## tetragonal NiPt2Zn3 (P4/mmm)
DFT-r2SCAN results
mean atoms-in-molecules (AIM) basin volume for Ni: 12.4 Å3
mean atoms-in-molecules (AIM) basin volume for Pt: 18.0 Å3
mean atoms-in-molecules (AIM) basin volume for Zn: 10.5 Å3

## Ti4Nb4Mo (I4/mmm)
DFT-r2SCAN results
mean atoms-in-molecules (AIM) basin volume for Ti: 12.7 Å3
mean atoms-in-molecules (AIM) basin volume for Nb: 20.4 Å3
mean atoms-in-molecules (AIM) basin volume for Mo: 23.1 Å3

## hexagonal SmAuSn (P63mc)
DFT-r2SCAN results
mean atoms-in-molecules (AIM) basin volume for Sm: 19.4 Å3
mean atoms-in-molecules (AIM) basin volume for Au: 27.6 Å3
mean atoms-in-molecules (AIM) basin volume for Sn: 25.9 Å3

## cubic PuPt4Ag (F-43m)
DFT-r2SCAN results
mean atoms-in-molecules (AIM) basin volume for Pu: 18.5 Å3
mean atoms-in-molecules (AIM) basin volume for Pt: 18.1 Å3
mean atoms-in-molecules (AIM) basin volume for Ag: 17.4 Å3

## rhombohedral Sc4Co2PtZn (R-3m)
DFT-r2SCAN results
mean atoms-in-molecules (AIM) basin volume for Sc: 10.9 Å3
mean atoms-in-molecules (AIM) basin volume for Co: 20.8 Å3
mean atoms-in-molecules (AIM) basin volume for Pt: 28.1 Å3
mean atoms-in-molecules (AIM) basin volume for Zn: 21.9 Å3

## tetragonal TiRh4Zn2Si (P4/mmm)
DFT-r2SCAN results
mean atoms-in-molecules (AIM) basin volume for Ti: 9.0 Å3
mean atoms-in-molecules (AIM) basin volume for Rh: 16.5 Å3
mean atoms-in-molecules (AIM) basin volume for Zn: 10.4 Å3
mean atoms-in-molecules (AIM) basin volume for Si: 10.7 Å3

## monoclinic C8H16N2O6Zn (P21/c)
r2SCAN+rVV10 results
mean atoms-in-molecules (AIM) basin volume for N: 9.1 Å3
mean atoms-in-molecules (AIM) basin volume for H: 5.1 Å3
mean atoms-in-molecules (AIM) basin volume for Zn: 9.3 Å3
mean atoms-in-molecules (AIM) basin volume for C: 6.7 Å3
mean atoms-in-molecules (AIM) basin volume for O: 15.9 Å3

## orthorhombic MgCo6Ga5 (Immm)
DFT-r2SCAN results
mean atoms-in-molecules (AIM) basin volume for Mg: 4.7 Å3
mean atoms-in-molecules (AIM) basin volume for Co: 12.9 Å3
mean atoms-in-molecules (AIM) basin volume for Ga: 12.2 Å3

## orthorhombic C8H6CdCl2N4 (Cmcm)
r2SCAN+rVV10 results
mean atoms-in-molecules (AIM) basin volume for Cd: 15.4 Å3
mean atoms-in-molecules (AIM) basin volume for C: 10.6 Å3
mean atoms-in-molecules (AIM) basin volume for N: 14.2 Å3
mean atoms-in-molecules (AIM) basin volume for H: 5.0 Å3
mean atoms-in-molecules (AIM) basin volume for Cl: 30.1 Å3

## tetragonal Ti2Pd2GaBi (I-42d)
DFT-r2SCAN results
mean atoms-in-molecules (AIM) basin volume for Ti: 11.8 Å3
mean atoms-in-molecules (AIM) basin volume for Pd: 23.0 Å3
mean atoms-in-molecules (AIM) basin volume for Ga: 18.2 Å3
mean atoms-in-molecules (AIM) basin volume for Bi: 27.6 Å3

## tetragonal VFe4Co (P4/mmm)
DFT-r2SCAN results
mean atoms-in-molecules (AIM) basin volume for V: 10.2 Å3
mean atoms-in-molecules (AIM) basin volume for Fe: 12.2 Å3
mean atoms-in-molecules (AIM) basin volume for Co: 12.1 Å3

## tetragonal MgIn2Al (I-4m2)
DFT-r2SCAN results
mean atoms-in-molecules (AIM) basin volume for Mg: 7.3 Å3
mean atoms-in-molecules (AIM) basin volume for In: 28.5 Å3
mean atoms-in-molecules (AIM) basin volume for Al: 23.4 Å3

## triclinic C10H10BCl3CuF4N2S2 (P-1)
r2SCAN+rVV10 results
mean atoms-in-molecules (AIM) basin volume for N: 13.5 Å3
mean atoms-in-molecules (AIM) basin volume for H: 4.9 Å3
mean atoms-in-molecules (AIM) basin volume for Cu: 11.1 Å3
mean atoms-in-molecules (AIM) basin volume for B: 1.0 Å3
mean atoms-in-molecules (AIM) basin volume for C: 10.4 Å3
mean atoms-in-molecules (AIM) basin volume for S: 24.4 Å3

## orthorhombic Sc14MgZr (Amm2)
DFT-r2SCAN results
mean atoms-in-molecules (AIM) basin volume for Sc: 22.2 Å3
mean atoms-in-molecules (AIM) basin volume for Mg: 28.7 Å3
mean atoms-in-molecules (AIM) basin volume for Zr: 51.5 Å3

## monoclinic Ca2CoNb2O8 (C2/c)
r2SCAN+U results
mean atoms-in-molecules (AIM) basin volume for Ca: 11.3 Å3
mean atoms-in-molecules (AIM) basin volume for Co: 9.8 Å3
mean atoms-in-molecules (AIM) basin volume for Nb: 9.6 Å3
mean atoms-in-molecules (AIM) basin volume for O: 13.4 Å3

## orthorhombic YMg2Zn10 (Fmmm)
DFT-r2SCAN results
mean atoms-in-molecules (AIM) basin volume for Y: 17.0 Å3
mean atoms-in-molecules (AIM) basin volume for Mg: 6.0 Å3
mean atoms-in-molecules (AIM) basin volume for Zn: 18.3 Å3

## Ba5Ga2 (Ibam)
DFT-r2SCAN results
mean atoms-in-molecules (AIM) basin volume for Ba: 36.5 Å3
mean atoms-in-molecules (AIM) basin volume for Ga: 55.5 Å3

## orthorhombic LaYPdGa (Amm2)
DFT-r2SCAN results
mean atoms-in-molecules (AIM) basin volume for La: 24.7 Å3
mean atoms-in-molecules (AIM) basin volume for Y: 18.5 Å3
mean atoms-in-molecules (AIM) basin volume for Pd: 29.9 Å3
mean atoms-in-molecules (AIM) basin volume for Ga: 27.5 Å3

## monoclinic Sr2Mg2Au (C2/c)
DFT-r2SCAN results
mean atoms-in-molecules (AIM) basin volume for Sr: 24.3 Å3
mean atoms-in-molecules (AIM) basin volume for Mg: 25.6 Å3
mean atoms-in-molecules (AIM) basin volume for Au: 54.2 Å3

## hexagonal YHg2 (P6/mmm)
DFT-r2SCAN results
mean atoms-in-molecules (AIM) basin volume for Y: 17.1 Å3
mean atoms-in-molecules (AIM) basin volume for Hg: 27.2 Å3

## Ba2Au7Zn12 (P-6)
DFT-r2SCAN results
mean atoms-in-molecules (AIM) basin volume for Ba: 24.8 Å3
mean atoms-in-molecules (AIM) basin volume for Au: 24.2 Å3
mean atoms-in-molecules (AIM) basin volume for Zn: 14.3 Å3

## tetragonal CsNa2PSe4 (I-42m)
r2SCAN+rVV10 results
mean atoms-in-molecules (AIM) basin volume for Cs: 37.2 Å3
mean atoms-in-molecules (AIM) basin volume for Na: 11.3 Å3
mean atoms-in-molecules (AIM) basin volume for P: 15.0 Å3
mean atoms-in-molecules (AIM) basin volume for Se: 42.0 Å3

## YNpCl6 (C2)
r2SCAN+rVV10 results
mean atoms-in-molecules (AIM) basin volume for Y: 13.9 Å3
mean atoms-in-molecules (AIM) basin volume for Np: 21.1 Å3
mean atoms-in-molecules (AIM) basin volume for Cl: 34.3 Å3

## triclinic C16H15ClN2O2S (P-1)
r2SCAN+rVV10 results
mean atoms-in-molecules (AIM) basin volume for C: 9.8 Å3
mean atoms-in-molecules (AIM) basin volume for H: 5.7 Å3
mean atoms-in-molecules (AIM) basin volume for O: 18.2 Å3
mean atoms-in-molecules (AIM) basin volume for N: 14.3 Å3
mean atoms-in-molecules (AIM) basin volume for S: 22.7 Å3
mean atoms-in-molecules (AIM) basin volume for Cl: 29.3 Å3

## TiV5C6 (C2/m)
DFT-r2SCAN results
mean atoms-in-molecules (AIM) basin volume for Ti: 7.4 Å3
mean atoms-in-molecules (AIM) basin volume for V: 7.5 Å3
mean atoms-in-molecules (AIM) basin volume for C: 10.7 Å3

## cubic Li3NpN3 (Pm-3m)
DFT-r2SCAN results
mean atoms-in-molecules (AIM) basin volume for Li: 3.5 Å3
mean atoms-in-molecules (AIM) basin volume for Np: 14.7 Å3
mean atoms-in-molecules (AIM) basin volume for N: 18.4 Å3

## rhombohedral CrV3Se6 (R3)
DFT-r2SCAN results
mean atoms-in-molecules (AIM) basin volume for Cr: 10.9 Å3
mean atoms-in-molecules (AIM) basin volume for V: 10.6 Å3
mean atoms-in-molecules (AIM) basin volume for Se: 26.4 Å3

## rhombohedral thallium cadmium fluoride (R3c)
DFT-r2SCAN results
mean atoms-in-molecules (AIM) basin volume for Tl: 27.7 Å3
mean atoms-in-molecules (AIM) basin volume for Cd: 13.7 Å3
mean atoms-in-molecules (AIM) basin volume for F: 14.4 Å3

## cubic Zr6PdGa (Pm-3)
DFT-r2SCAN results
mean atoms-in-molecules (AIM) basin volume for Zr: 18.7 Å3
mean atoms-in-molecules (AIM) basin volume for Pd: 27.1 Å3
mean atoms-in-molecules (AIM) basin volume for Ga: 25.1 Å3

## La6CoPtIn2 (P-1)
DFT-r2SCAN results
mean atoms-in-molecules (AIM) basin volume for La: 27.9 Å3
mean atoms-in-molecules (AIM) basin volume for Co: 22.9 Å3
mean atoms-in-molecules (AIM) basin volume for Pt: 32.5 Å3
mean atoms-in-molecules (AIM) basin volume for In: 52.3 Å3

## trigonal NaMnNpBr6 (P-31c)
r2SCAN+U results
mean atoms-in-molecules (AIM) basin volume for Na: 10.4 Å3
mean atoms-in-molecules (AIM) basin volume for Mn: 12.4 Å3
mean atoms-in-molecules (AIM) basin volume for Np: 22.4 Å3
mean atoms-in-molecules (AIM) basin volume for Br: 40.3 Å3

## rhombohedral Fr2TlVF6 (R-3m)
r2SCAN+U results
mean atoms-in-molecules (AIM) basin volume for Fr: 38.0 Å3
mean atoms-in-molecules (AIM) basin volume for Tl: 26.8 Å3
mean atoms-in-molecules (AIM) basin volume for V: 7.7 Å3
mean atoms-in-molecules (AIM) basin volume for F: 15.2 Å3